Computed values

[DD-PBE0 on HSE06 geometries] Si, (O_i + Pt_Si) complex, charge +1, spin 1/2, about Cs symmetry, nucleus: Si with 4 Si at 2.35 to 2.37 Å, 6.03 Å from the atom with the most spin, mean of 2 alike (remark: probably depends on the cell's size): net spin within the atom's Voronoi cell = 0.019 electrons
[PBEsol on HSE06 geometries] 3C-SiC [F-43m], vacancy of C, 3C polytype, charge +1, spin 1/2, about Cs symmetry, nucleus: Si with 4 C at 1.88 to 1.89 Å, 5.44 Å from the atom with the most spin, mean of 4 alike (remark: not a gapped ground state in this method): net spin within the atom's Voronoi cell = 0.008 electrons
[r2SCAN on HSE06 geometries] monoclinic HfO2, Mn_Hf defect, charge -2, spin 5/2, about C1 symmetry, nucleus: O with 2 Hf at 1.98 to 2.05 Å and 1 Mn at 2.11 Å, 2.11 Å from the atom with the most spin: net spin within the atom's Voronoi cell = 0.054 electrons
[DD-PBE0 on HSE06 geometries] β-Si3N4 [P63/m], C on Si's site next to a vacancy of Si, charge 0, spin 1, about C1 symmetry, nucleus: Si with 4 N at 1.70 to 1.84 Å, 3.02 Å from the atom with the most spin (remark: the ground state is unsure): net spin within the atom's Voronoi cell = -0.001 electrons